Simulation summary

With r2SCAN, we obtain for a B interstitial (B_i) in vanadium metal [Im-3m] (lowest-energy site, B coordinated by 6 V) (remark: run without spin, though r2SCAN would give the crystal moments) a B LVM energy (lowest of 3 modes, fixed host) of 69 meV, a ħω_2 of B in the frozen host (ω1 ≤ ω2 ≤ ω3) of 69 meV and a ħω_max of the three B modes (fixed host) of 92 meV. With r2SCAN, we obtain for B bound to the V vacancy in vanadium disilicide [P6_222] (B coordinated by 4 Si and 3 V) a B LVM energy (lowest of 3 modes, fixed host) of 69 meV, a ħω_2 of B in the frozen host (ω1 ≤ ω2 ≤ ω3) of 91 meV and a ħω_max of the three B modes (fixed host) of 94 meV. With r2SCAN, we obtain for B migration by the interstitial mechanism in V2AlC [P63/mmc] (at the highest saddle for diffusion within the (001) plane, B next to 4 Al and 2 V) an energy ħω of the lower of the two B modes transverse to the diffusion path (frozen lattice) of 42 meV and an energy ħω of the higher of the two B modes transverse to the diffusion path (frozen lattice) of 104 meV. With r2SCAN, we obtain for diffusion of interstitial B in zirconium(IV) carbide [Fm-3m] (highest-energy TS for 3D migration, B neighbors: 2 C) an energy ħω of the lower of the two B modes transverse to the diffusion path (frozen lattice) of 117 meV and an energy ħω of the higher of the two B modes transverse to the diffusion path (frozen lattice) of 133 meV. With r2SCAN, we obtain for B trapped at a vacancy of N in MoN [Pnma] (B next to 6 Mo) a B LVM energy (lowest of 3 modes, fixed host) of 75 meV, a ħω_2 of B in the frozen host (ω1 ≤ ω2 ≤ ω3) of 78 meV and a ħω_max of the three B modes (fixed host) of 91 meV.